Crystal & System & Method & Remark & Result & experiment \\
\hline
NiAl(110) on BaF2(111) (fluorite structure) & - & r²SCAN+rVV10 & - & interlayer distance at the interface 2.28 Å & - \\
crystalline Zr$_3$TaC$_4$/HfO$_2$ interface & - & DFT-r2SCAN & a learned potential made the glass & vacuum WF of the gate electrode with the dielectric removed 3.315 eV; rigid work of separation 1.778 J m-2 & - \\
Te in place of Si at the interface of NiSi2(001) on Si(001) & 1.69×10¹⁴ per cm² & DFT-r2SCAN & a lone dopant may differ; an idealized interface; this method failed its lab check & E(Si site, 2nd NiSi$_2$ atomic layer) − E(main interface site) 0.04 eV; E(Si site, bulk NiSi$_2$) − E(main interface site) 1.23 eV & - \\
orthorhombic Cu$_2$GeTe$_3$(010)/rhombohedral AgScO$_2$(01$\bar{1}$2) interface & - & r²SCAN+rVV10 & - & closest atomic contact across the interface 2.03 Å; dipole-induced potential shift at the interface 0.49 eV & - \\
TaN(10$\bar{1}$0) (P$\bar{6}$2m)/trigonal BaZnO$_2$(0001) interface & - & r²SCAN+rVV10 & - & closest atomic contact across the interface 2.04 Å; dipole-induced potential shift at the interface 1.43 eV & - \\
cubic HfN(100)/monoclinic MoO$_2$(10$\bar{1}$) interface & - & r²SCAN+rVV10 & - & ideal work of separation (W$_{sep}$) 2.28 J m-2; closest atomic contact across the interface 1.99 Å; contact potential difference V$_{CPD}$ -2.60 eV & - \\
fcc Ni(111)/hexagonal Co(0001) interface & - & r²SCAN+rVV10 & - & ideal work of separation (W$_{sep}$) 5.03 J m-2; closest atomic contact across the interface 2.46 Å; contact potential difference V$_{CPD}$ -0.13 eV & - \\
cubic La$_2$Hf$_2$O$_7$(110)/monoclinic As$_2$Se$_3$(010) heterojunction & - & r²SCAN+rVV10 with HSE06 band edges & - & VBO (film relative to the substrate) -1.07 eV; CBO (film relative to the substrate) 2.87 eV & - \\
TaGe2 on diamond(111) & - & r²SCAN with HSE06 band edges & this method failed its lab check & Schottky barrier Φ$_n$ 3.99 eV; Schottky barrier Φ$_p$ 1.31 eV & - \\
hexagonal V$_2$AlC(0001)/SnSe(100) (Pnma) Schottky contact & - & r²SCAN+rVV10 with HSE06 band edges & this method failed a lab check: a barrier's change between two metals on one substrate & Schottky barrier Φ$_n$ 0.79 eV; Schottky barrier Φ$_p$ 0.19 eV & - \\
Fe(110)–CaF$_2$(110) interface & - & r²SCAN+rVV10 with HSE06 band edges & - & Schottky barrier Φ$_n$ 3.84 eV & - \\
3C-SiC(110)/LaPt$_5$ interface & - & DFT-r2SCAN & - & interfacial energy σ 0.79 J m-2 & - \\
BP(001)/Sc$_3$RuC$_4$ interface & - & DFT-r2SCAN & - & interfacial energy σ 0.17 J m-2 & - \\
cubic SiGe(110)/cubic Si(110) heterojunction & - & r²SCAN+rVV10 with dielectric-dependent hybrid r²SCAN band edges & not checked against measurements & VBO (film relative to the substrate) 0.44 eV; CBO (film relative to the substrate) 0.35 eV & the interface of Si with Si0.5Ge0.5: valence band offset 360 meV (Si0.5Ge0.5's edge is the higher, film, strained, on unstrained Si (y = 0), error 60 meV, in situ x-ray photoemission), conduction band offset 0.165 eV (Si0.5Ge0.5's edge is the higher, film, strained superlattice, on Si0.75Ge0.25 buffer, thermally activated vertical transport) \\
cubic TaC(100)/orthorhombic CaSc$_2$O$_4$(001) interface & - & r²SCAN+rVV10 & - & closest atomic contact across the interface 2.10 Å; dipole-induced potential shift at the interface 0.77 eV & - \\
LaAl$_x$Ga$_{1-x}$O$_3$ (x = 0.25)/BiAlO$_3$ on BiAlO$_3$(001) & - & a dielectric-dependent hybrid with spin–orbit coupling & this method failed a lab check: barrier for electrons & CBO (second layer relative to the first layer) -1.401 eV & - \\
cubic AlP(110)/cubic AlAs(110) heterojunction & - & r²SCAN+rVV10 with dielectric-dependent hybrid r²SCAN band edges & this method missed its lab check & CBO (film relative to the substrate) -0.41 eV & - \\
C49-TiSi$_2$(131)/Si(111):Pt_Ti, interface site & 1.3·10¹⁴ at./cm² & DFT-r2SCAN & another sort of site lies lower; an idealized interface; this method failed its lab check & relative energy when substituting for Si in the bulk-like region of Si (main interface site = 0) 1.55 eV; relative energy when substituting for Si in the first Si atomic layer (main interface site = 0) -0.84 eV; ΔE (Ti-substitutional, 1st atomic layer of C49-TiSi$_2$, vs. main interface site) 0.00 eV; impurity energy on the silicon sublattice deep inside C49-TiSi$_2$, measured from the main interface site 0.60 eV; impurity energy on the titanium sublattice deep inside C49-TiSi$_2$, measured from the main interface site 2.33 eV & - \\
cubic ZnGa$_2$O$_4$(110)/cubic TiNiSn(110) heterojunction & - & r²SCAN+rVV10 with HSE06 band edges & - & VBO (film relative to the substrate) -2.90 eV; CBO (film relative to the substrate) 0.92 eV & - \\
P substituting for Si at the Ti(0001)/4H-SiC(0001) interface & 3.05·10¹⁴ at./cm² & DFT-r2SCAN & the reference site may not be converged; a lone dopant may differ; an idealized interface; this method failed its lab check on Si and Ge & segregation energy E$_{seg}$ referenced to 4H-SiC bulk (negative = favors interface) -1.61 eV & - \\
Ti$_3$La/SiO$_2$ interface & - & r²SCAN with HSE06 band edges & a learned potential made the glass; doubtful & Schottky barrier Φ$_p$ 6.057 eV & - \\
half-Heusler YPtSb(110)/cubic CdTe(110) interface & - & r²SCAN+rVV10 & - & ideal work of separation (W$_{sep}$) 1.34 J m-2; closest atomic contact across the interface 2.80 Å; dipole-induced potential shift at the interface -0.21 eV & - \\
As in place of Si at the interface of β-Si3N4 on Si(111) & 1.95×10¹⁴ per cm² & DFT-r2SCAN & another sort of site lies lower; an idealized interface; this method failed its lab check & energy of segregation from the silicon interior to the interface -0.29 eV; segregation energy from bulk β-Si$_3$N$_4$ -5.93 eV; dopant partitioning energy, β-Si$_3$N$_4$ relative to Si 5.64 eV; upward shift of the Si$_3$N$_4$ band edges relative to silicon caused by the dopant 0.04 eV & - \\
WTe$_2$/WS$_2$ heterobilayer & - & r²SCAN+rVV10 & - & E$_b$ 17.62 meV Å⁻²; van der Waals gap 3.666 Å; interface dipole (ID) -0.069 eV & - \\
Fm-3m Cu(111) on C2/c Y2SiO5(20-1) & - & r²SCAN+rVV10 & - & closest atomic contact across the interface 1.97 Å; dipole-induced potential shift at the interface 1.48 eV & - \\
Bi(0001) on ZrSi(111) (FeB structure) & - & r²SCAN+rVV10 & - & separation work 0.89 J m-2; wetting angle 0 °; interlayer distance at the interface 1.91 Å & - \\
rhombohedral NaHoS$_2$(0001)/tetragonal BaS$_3$(101) interface & - & r²SCAN+rVV10 & - & ideal work of separation (W$_{sep}$) 0.63 J m-2; closest atomic contact across the interface 2.79 Å; dipole-induced potential shift at the interface -1.84 eV & - \\
cubic ThN(100)/tetragonal InGaAs$_2$(001) [zincblende (100)] interface & - & r²SCAN+rVV10 & this method failed a lab check: work of separation & ideal work of separation (W$_{sep}$) 1.66 J m-2 & - \\
largely disordered Zr$_3$Mo/ZrO$_2$ interface, with 7 interfacial O atoms per nm² & - & DFT-r2SCAN & a learned potential made the glass & vacuum WF of the gate electrode with the dielectric removed 3.624 eV & - \\
cubic NdB$_6$(111)/tetragonal Cu$_2$ZnGeSe$_4$(103) interface & - & r²SCAN+rVV10 & - & closest atomic contact across the interface 2.08 Å; dipole-induced potential shift at the interface -0.53 eV & - \\
Ccce AuSn4(001) on Pm-3m TbZn(111) & - & r²SCAN+rVV10 & - & ideal work of separation (W$_{sep}$) 2.43 J m-2; closest atomic contact across the interface 2.63 Å; contact potential difference V$_{CPD}$ 1.66 eV & - \\
Y$_3$Ti/Al$_2$O$_3$ interface & - & DFT-r2SCAN & a learned potential made the glass; this method failed a lab check: effective work function on HfO₂ & effective gate work function φ$_m$,eff 3.395 eV & - \\